Simulation summary

Tl2Ga2SeTe3 (Fmm2) (-1.5% uniaxial strain along [100]) was studied in MACE-MPA-0 (machine-learned potential), where its energy difference ΔE with respect to the unstrained lattice equals 1.362 meV atom⁻¹ and its uniaxial tensile stress (negative in compression) equals -0.901 GPa.